- TaGeSi in No. 5, (001) surface, thickness t = 6.7 Å: PBEsol avg. NN distance r<sub>NN</sub> 2.609 angstrom, z<sub>max</sub> − z<sub>min</sub> of the slab's atomic positions 4.885 angstrom, minimum atomic pair distance r<sub>min</sub> 2.554 angstrom
- RuNiGe<sub>2</sub> in No. 4, (001) surface, thickness t = 9.5 Å: PBEsol avg. NN distance r<sub>NN</sub> 2.385 angstrom, z<sub>max</sub> − z<sub>min</sub> of the slab's atomic positions 8.913 angstrom, minimum atomic pair distance r<sub>min</sub> 2.346 angstrom
- IrPtO<sub>4</sub> in No. 65, (010) surface, thickness t = 12.9 Å: PBE avg. NN distance r<sub>NN</sub> 1.984 angstrom, z<sub>max</sub> − z<sub>min</sub> of the slab's atomic positions 12.20 angstrom, minimum atomic pair distance r<sub>min</sub> 1.937 angstrom
- HfSiC2 in P3m1, (11-20) surface, 8.3 Å film: PBE avg. NN distance r<sub>NN</sub> 1.960 angstrom, z<sub>max</sub> − z<sub>min</sub> of the slab's atomic positions 7.182 angstrom, minimum atomic pair distance r<sub>min</sub> 1.787 angstrom
- 4H-SnS<sub>2</sub>, sheet, 5 ML: PBE+D3(BJ) avg. NN distance r<sub>NN</sub> 2.580 angstrom, geometric thickness (center to center of the outermost atoms) 26.30 angstrom, average spacing between adjacent layers 5.836 angstrom
- PtNiGeSi in No. 11, (010) surface, thickness t = 7.1 Å: PBEsol avg. NN distance r<sub>NN</sub> 2.308 angstrom, z<sub>max</sub> − z<sub>min</sub> of the slab's atomic positions 5.627 angstrom, minimum atomic pair distance r<sub>min</sub> 2.238 angstrom
- BN in No. 187, sheet, 1-layer: rev-vdW-DF2 avg. NN distance r<sub>NN</sub> 1.449 angstrom, geometric thickness (center to center of the outermost atoms) 0.000 angstrom, lattice parameter along the a axis 2.509 angstrom
- Ag in Fm-3m, (001) surface, 12.2 Å film: PBEsol avg. NN distance r<sub>NN</sub> 2.846 angstrom, z<sub>max</sub> − z<sub>min</sub> of the slab's atomic positions 10.06 angstrom, minimum atomic pair distance r<sub>min</sub> 2.837 angstrom
- CdO, (110) film, ≈8 Å thick, Cd → Mg substitution at the outermost Cd sites: PBEsol avg. NN distance r<sub>NN</sub> 2.159 angstrom, geometric thickness (center to center of the outermost atoms) 6.348 angstrom, separation between a replacement atom and the closest atom in the rest of the thin film 2.021 angstrom
- CoFe, (010) film, thickness ≈ 10 Å, indexed as {110} in the underlying cubic cell, Ti substituted for the outermost Fe: PBE avg. NN distance r<sub>NN</sub> 2.428 angstrom, geometric thickness (center to center of the outermost atoms) 8.586 angstrom, separation between a replacement atom and the closest atom in the rest of the thin film 2.476 angstrom
- GeSiO<sub>4</sub> in No. 7, (010) surface, thickness t = 21.4 Å: PBE avg. NN distance r<sub>NN</sub> 1.661 angstrom, z<sub>max</sub> − z<sub>min</sub> of the slab's atomic positions 20.92 angstrom, minimum atomic pair distance r<sub>min</sub> 1.624 angstrom
- 4H-CdI<sub>2</sub>, sheet, 1-layer: PBE+D3(BJ) avg. NN distance r<sub>NN</sub> 3.006 angstrom, geometric thickness (center to center of the outermost atoms) 3.484 angstrom, lattice parameter along the a axis 4.242 angstrom
- Pt<sub>3</sub>Au<sub>2</sub>Cu in No. 12, (100) surface, thickness t = 17.3 Å: PBE avg. NN distance r<sub>NN</sub> 2.710 angstrom, z<sub>max</sub> − z<sub>min</sub> of the slab's atomic positions 15.89 angstrom, minimum atomic pair distance r<sub>min</sub> 2.655 angstrom
- L12 TiZn<sub>3</sub> in No. 221, (111) surface, thickness t = 6.7 Å: PBEsol avg. NN distance r<sub>NN</sub> 2.681 angstrom, z<sub>max</sub> − z<sub>min</sub> of the slab's atomic positions 4.467 angstrom, minimum atomic pair distance r<sub>min</sub> 2.651 angstrom
- rocksalt ScP, (001) surface, thickness t = 8.0 Å: PBE avg. NN distance r<sub>NN</sub> 2.613 angstrom, z<sub>max</sub> − z<sub>min</sub> of the slab's atomic positions 5.443 angstrom, minimum atomic pair distance r<sub>min</sub> 2.566 angstrom
- orthorhombic PtSi in Pnma, (100) surface, 8.5 Å film: PBE avg. NN distance r<sub>NN</sub> 2.400 angstrom, z<sub>max</sub> − z<sub>min</sub> of the slab's atomic positions 7.449 angstrom, minimum atomic pair distance r<sub>min</sub> 2.362 angstrom